Computed values

| Compound | Case | Method | Remark | Breaking Al-N bond distance at the TS [Å] | Transition-state imaginary-mode wavenumber with immobile slab atoms, sign dropped [cm-1] | net Bader charge on the adsorbate in the activated complex [e] | ZPE difference between transition state and initial state [eV] |
|---|---|---|---|---|---|---|---|
| the reaction Al(iPr-amd)Cl* → AlCl* + iPr-amd* on Al-terminated NiAl(100) | iPr-amd: N,N'-diisopropylacetamidinate | rev-vdW-DF2 | DFT didn't follow the whole path | 3.09 | 68 | -2.71 | -0.04 |